Formula, Space group, Method, m_e* [mₑ]
HfZrPtS6, P3m1, BEEF-vdW, 0.71